DFT results

Sr2CaMgO4 [I-4m2] was studied in GGA-PBEsol (remark: doubtful: the cell and its end members may not have kept one structure), where its ΔH_mix relative to SrCaO2 (I41/amd) and SrMgO2 (I41/amd) equals 23.71 meV atom⁻¹.